[DFT-PBE] HfO2 (Pca21), (100) surface, 10.5 Å film: IP = 7.03 eV
[DFT (LDA)] FeCl2 (iron chloride) (P42/mnm), (100)-oriented surface, 14.9 Å thick film (remark: not the ground state): DOS near EF (about ±0.2 eV) = 1.071 states/eV per atom, spin polarization around the Fermi energy = -99.97 %, largest local magnetic moment (spin contribution) = 3.553 Bohr magnetons
[DFT-PBE] Hf2TaC3 (hafnium tantalum carbide) (I4/mmm), (001)-oriented surface, 20.6 Å thick film: DOS near EF (about ±0.2 eV) = 0.203 states/eV per atom
[DFT-PBE] ordered Sn0.25Si0.25Ge0.5 (Pmm2), neutral Si-on-Ge antisite defect (Si_{Ge}) (next to 2 Ge and 2 Si), vs. pure elements, 32 atoms/cell (remark: doubtful: it includes the strain energy of another functional's geometry): E_f = 0.01 eV
[MACE-MPA-0 (machine-learned potential)] B1 GeC, (001)-oriented surface, 4.3 Å thick film: γ_surf = 0.15 J m⁻²
[DFT-PBEsol] VO2 (vanadium oxide), (100) film, ≈11 Å thick, O → S substitution at the outermost O sites: total magnetic moment per atom = 0.32 Bohr magnetons per atom
[MACE-MPA-0 (machine-learned potential)] TiNbO4 (Cmmm), (010) surface, 13.4 Å film: γ_surf = 0.43 J m⁻²
[HSE03] Cu2O (copper oxide) (Pn-3m), (111)-oriented surface, 10.0 Å thick film: theoretical E_gap = 1.58 eV [experiment: bulk Cu2O (Pn-3m): band gap = 2.0 eV (0 K)]
[DFT-r2SCAN] ordered Cd0.5Zn0.5S0.5Se0.5 (Pmm2), neutral Zn vacancy (V_{Zn}), simulation box of 32 atoms (remark: doubtful: the moment doesn't fit the electron count, so bands are partly filled on this k-mesh): total spin moment ms of the cell = 0.524 Bohr magnetons, largest local magnetic moment (spin contribution) = 0.054 Bohr magnetons
[DFT-PBEsol] In3Ga3Sb2As4 (Cm), (010)-oriented surface, 12.8 Å thick film: IP = 4.59 eV
[DFT-r2SCAN] sulvanite-type Cu3TaSe4 (P-43m), neutral Cu vacancy (V_{Cu}), simulation box of 32 atoms: mean outward NN displacement Δr around the defect = 0.016 Å, largest atomic shift in the host crystal = 0.049 Å
[DFT-PBEsol] PtNi3Si4 (Pmc21): DOS near EF (about ±0.4 eV) = 0.288 states/eV per atom